DFT results

With r2SCAN meta-GGA, we obtain for an O atom (bonded to 3 In and 1 Zn; 2.88 Å from the defect) at interstitial H (charge -1; as H on metal; nearest metals Zn at 1.7 Å, In at 2.0 Å, Zn at 2.5 Å, Zn at 3.2 Å and In at 3.3 Å) in amorphous oxide of In and Zn in the atomic ratio 5:1 (remark: not checked against measurements; a learned potential made the glass; usually not the lowest form at this charge; without the cell's charged background, about 0.2 eV higher per unit of positive charge; with the core hole its sign may differ) an O 1s binding energy shift in the initial-state approximation, relative to the O mean in the pristine film of -0.09 eV and an initial-state O 1s core-level binding energy shift relative to the same atom in the defect-free structure of -0.12 eV. With r2SCAN meta-GGA, we obtain for an O atom (bonded to 2 Ga and 1 Zn; 3.29 Å from the defect) at an O vacancy (charge +2; the missing O was bonded to 1 In, 1 Ga and 1 Zn; nearest metals In at 2.2 Å, Ga at 2.3 Å, Zn at 2.4 Å, Zn at 3.2 Å and Zn at 3.3 Å) in amorphous In-Ga-Zn oxide (In:Ga:Zn = 1:1:2) (remark: not checked against measurements; a learned potential made the glass; without the cell's charged background, about 0.2 eV higher per unit of positive charge; with the core hole its sign may differ) an O 1s binding energy shift in the initial-state approximation, relative to the O mean in the pristine film of 0.26 eV and an initial-state O 1s core-level binding energy shift relative to the same atom in the defect-free structure of 0.09 eV. With r2SCAN meta-GGA, we obtain for an O atom (bonded to 1 In, 1 Ga and 2 Zn; 3.07 Å from the defect) at interstitial H (charge -1; as H on metal; nearest metals In at 1.7 Å, Ga at 2.6 Å, In at 2.7 Å, Ga at 2.8 Å and Zn at 2.8 Å) in a-In–Ga–Zn–O with cation ratio In:Ga:Zn = 1:4:1 (remark: not checked against measurements; a learned potential made the glass; usually not the lowest form at this charge; without the cell's charged background, about 0.2 eV higher per unit of positive charge; with the core hole its sign may differ) an O 1s binding energy shift in the initial-state approximation, relative to the O mean in the pristine film of -0.21 eV and an initial-state O 1s core-level binding energy shift relative to the same atom in the defect-free structure of -0.04 eV. Calculations on an O atom (bonded to 1 Ga and 3 Zn; 3.66 Å from the defect) at interstitial H (charge -1; as a hydroxyl; nearest metals Zn at 2.5 Å, Zn at 2.5 Å, Zn at 2.8 Å, Zn at 2.9 Å and Ga at 3.0 Å) in amorphous oxide of Ga and Zn in the atomic ratio 1:5 with r2SCAN meta-GGA (remark: not checked against measurements; a learned potential made the glass; metals trap two of the electrons, and in HSE06 such forms are almost never as stable as charge +1; includes a lasting rearrangement of the glass; without the cell's charged background, about 0.2 eV higher per unit of positive charge; with the core hole its sign may differ) yield an O 1s binding energy shift in the initial-state approximation, relative to the O mean in the pristine film of 0.58 eV and an initial-state O 1s core-level binding energy shift relative to the same atom in the defect-free structure of 0.10 eV. Calculations on an O atom (bonded to 1 In and 3 Ga; to 1 In and 2 Ga without the defect; 2.87 Å from the defect) at interstitial H (charge -1; as H on metal; nearest metals Ga at 1.5 Å, Ga at 2.6 Å, Ga at 2.7 Å, In at 2.8 Å and Ga at 3.1 Å) in amorphous oxide of In and Ga in the atomic ratio 1:5 with r2SCAN meta-GGA (remark: not checked against measurements; a learned potential made the glass; usually not the lowest form at this charge; includes a lasting rearrangement of the glass; without the cell's charged background, about 0.2 eV higher per unit of positive charge; with the core hole its sign may differ) yield an O 1s binding energy shift in the initial-state approximation, relative to the O mean in the pristine film of 0.12 eV and an initial-state O 1s core-level binding energy shift relative to the same atom in the defect-free structure of 0.17 eV. With r2SCAN meta-GGA, we obtain for an O atom (neighbours Zn at 1.88 Å (which has 4 O), Zn at 1.98 Å (2 O), Zn at 2.01 Å (4 O), Zn at 2.12 Å (4 O); 3.12 Å from the defect) at an O vacancy with one H 2.6 Å away (charge -1; as H on metal; the missing O was bonded to 4 Zn; the metals nearest to the vacant site are Zn at 1.5 Å, Zn at 1.6 Å, Zn at 1.8 Å, Zn at 2.1 Å and Zn at 3.5 Å) in amorphous Ga-Zn oxide (Ga:Zn = 1:2) (remark: not checked against measurements; a learned potential made the glass; metals trap two of the electrons, and in HSE06 such forms are almost never as stable as charge +1; without the cell's charged background, about 0.2 eV higher per unit of positive charge; with the core hole its sign may differ) an O 1s binding energy shift in the initial-state approximation, relative to the O mean in the pristine film of 0.40 eV and an initial-state O 1s core-level binding energy shift relative to the same atom in the defect-free structure of -0.42 eV. With r2SCAN meta-GGA, we obtain for an O atom (bonded to 1 In, 1 Ga and 2 Zn; 3.75 Å from the defect) at interstitial H (charge -1; as a hydroxyl; nearest metals Zn at 2.3 Å, Zn at 2.4 Å, Zn at 2.5 Å, In at 2.5 Å and Zn at 2.8 Å) in amorphous In-Ga-Zn oxide (In:Ga:Zn = 5:1:6) (remark: not checked against measurements; a learned potential made the glass; it may ionize in a larger cell; metals trap two of the electrons, and in HSE06 such forms are almost never as stable as charge +1; without the cell's charged background, about 0.2 eV higher per unit of positive charge; with the core hole its sign may differ) an O 1s binding energy shift in the initial-state approximation, relative to the O mean in the pristine film of -0.17 eV and an initial-state O 1s core-level binding energy shift relative to the same atom in the defect-free structure of 0.12 eV. With r2SCAN meta-GGA, we obtain for an O atom (bonded to 1 In and 2 Ga; 2.91 Å from the defect) at an O vacancy (charge +2; the missing O was bonded to 1 In and 2 Ga; nearest metals Ga at 1.9 Å, Ga at 2.3 Å, In at 2.5 Å, In at 3.0 Å and Ga at 3.2 Å) in a-In–Ga–Zn–O with cation ratio In:Ga:Zn = 2:3:1 (remark: not checked against measurements; a learned potential made the glass; without the cell's charged background, about 0.2 eV higher per unit of positive charge; with the core hole its sign may differ) an O 1s binding energy shift in the initial-state approximation, relative to the O mean in the pristine film of -0.06 eV and an initial-state O 1s core-level binding energy shift relative to the same atom in the defect-free structure of 0.34 eV. Calculations on an O atom (bonded to 4 In; 2.89 Å from the defect) at interstitial H (charge -1; as H on metal; nearest metals In at 1.8 Å, In at 2.0 Å, Ga at 2.9 Å, In at 3.1 Å and In at 3.3 Å) in amorphous oxide of In and Ga in the atomic ratio 3:1 with r2SCAN meta-GGA (remark: not checked against measurements; a learned potential made the glass; usually not the lowest form at this charge; without the cell's charged background, about 0.2 eV higher per unit of positive charge; with the core hole its sign may differ) yield an O 1s binding energy shift in the initial-state approximation, relative to the O mean in the pristine film of 0.23 eV and an initial-state O 1s core-level binding energy shift relative to the same atom in the defect-free structure of -0.41 eV. With r2SCAN meta-GGA, we obtain for an O atom (bonded to 3 Ga; 2.71 Å from the defect) at interstitial H (charge -1; as H on metal; nearest metals Ga at 1.5 Å, Ga at 2.2 Å, Ga at 2.7 Å, Ga at 2.8 Å and Ga at 2.9 Å) in glassy Ga2O3 (remark: not checked against measurements; a learned potential made the glass; usually not the lowest form at this charge; without the cell's charged background, about 0.2 eV higher per unit of positive charge; with the core hole its sign may differ) an O 1s binding energy shift in the initial-state approximation, relative to the O mean in the pristine film of -0.61 eV and an initial-state O 1s core-level binding energy shift relative to the same atom in the defect-free structure of 0.16 eV. With r2SCAN meta-GGA, we obtain for an O atom (bonded to 3 Ga; 2.24 Å from the defect) at interstitial H (charge -1; as H on metal; nearest metals Ga at 1.7 Å, Ga at 1.9 Å, Ga at 2.7 Å, Ga at 3.3 Å and Ga at 3.4 Å) in amorphous oxide of Ga and Zn in the atomic ratio 5:1 (remark: not checked against measurements; a learned potential made the glass; usually not the lowest form at this charge; without the cell's charged background, about 0.2 eV higher per unit of positive charge; with the core hole its sign may differ) an O 1s binding energy shift in the initial-state approximation, relative to the O mean in the pristine film of 0.12 eV and an initial-state O 1s core-level binding energy shift relative to the same atom in the defect-free structure of -0.42 eV. Calculations on an O atom (bonded to 1 In and 3 Zn; 3.07 Å from the defect) at an O vacancy holding one H (charge -1; as H on metal; the missing O was bonded to 4 Zn; nearest metals Zn at 1.7 Å, Zn at 1.8 Å, Zn at 1.9 Å, Zn at 2.1 Å and Zn at 3.2 Å) in amorphous oxide of In and Zn in the atomic ratio 1:5 with r2SCAN meta-GGA (remark: not checked against measurements; a learned potential made the glass; it may ionize in a larger cell; metals trap two of the electrons, and in HSE06 such forms are almost never as stable as charge +1; without the cell's charged background, about 0.2 eV higher per unit of positive charge; with the core hole its sign may differ) yield an O 1s binding energy shift in the initial-state approximation, relative to the O mean in the pristine film of -0.04 eV and an initial-state O 1s core-level binding energy shift relative to the same atom in the defect-free structure of 0.05 eV. Calculations on an O atom (bonded to 4 In; 3.04 Å from the defect) at an O vacancy with one H 2.5 Å away (charge -1; as H on metal; the missing O was bonded to 2 In and 1 Ga; the metals nearest to the vacant site are In at 1.4 Å, Ga at 1.6 Å, In at 2.2 Å, In at 3.2 Å and In at 3.5 Å) in amorphous In-Ga-Zn oxide (In:Ga:Zn = 10:1:1) with r2SCAN meta-GGA (remark: not checked against measurements; a learned potential made the glass; metals trap two of the electrons, and in HSE06 such forms are almost never as stable as charge +1; without the cell's charged background, about 0.2 eV higher per unit of positive charge; with the core hole its sign may differ) yield an O 1s binding energy shift in the initial-state approximation, relative to the O mean in the pristine film of 0.55 eV and an initial-state O 1s core-level binding energy shift relative to the same atom in the defect-free structure of 0.14 eV. With r2SCAN meta-GGA, we obtain for an O atom (bonded to 1 In and 2 Ga; to 1 In, 2 Ga and 1 Zn without the defect; 2.75 Å from the defect) at interstitial H (charge +1; as a hydroxyl; nearest metals Ga at 2.3 Å, Ga at 2.6 Å, In at 2.8 Å, Zn at 2.9 Å and In at 3.0 Å) in amorphous InGaZnO4 quenched at 3 K/ps (remark: not checked against measurements; a learned potential made the glass; includes a lasting rearrangement of the glass; without the cell's charged background, about 0.2 eV higher per unit of positive charge; with the core hole its sign may differ) an O 1s binding energy shift in the initial-state approximation, relative to the O mean in the pristine film of 0.06 eV and an initial-state O 1s core-level binding energy shift relative to the same atom in the defect-free structure of 0.08 eV. With r2SCAN meta-GGA, we obtain for an O atom (bonded to 2 Ga and 1 Zn; 3.57 Å from the defect) at interstitial H (charge -1; as a hydroxyl; nearest metals Zn at 2.2 Å, Zn at 2.3 Å, Ga at 2.4 Å, Ga at 2.5 Å and Zn at 2.6 Å) in amorphous oxide of Ga and Zn in the atomic ratio 1:1 (remark: not checked against measurements; a learned potential made the glass; metals trap two of the electrons; includes a lasting rearrangement of the glass; without the cell's charged background, about 0.2 eV higher per unit of positive charge; with the core hole its sign may differ) an O 1s binding energy shift in the initial-state approximation, relative to the O mean in the pristine film of -0.07 eV and an initial-state O 1s core-level binding energy shift relative to the same atom in the defect-free structure of -0.10 eV. With r2SCAN meta-GGA, we obtain for an O atom (bonded to 1 In and 2 Ga; 3.14 Å from the defect) at an O vacancy (charge 0; the missing O was bonded to 2 In and 2 Ga; nearest metals In at 1.7 Å, Ga at 1.7 Å, In at 2.1 Å, Ga at 2.9 Å and Ga at 3.6 Å) in amorphous oxide of In and Ga in the atomic ratio 2:1 (remark: not checked against measurements; a learned potential made the glass; includes a lasting rearrangement of the glass; with the core hole its sign may differ) an O 1s binding energy shift in the initial-state approximation, relative to the O mean in the pristine film of 0.01 eV and an initial-state O 1s core-level binding energy shift relative to the same atom in the defect-free structure of -0.06 eV.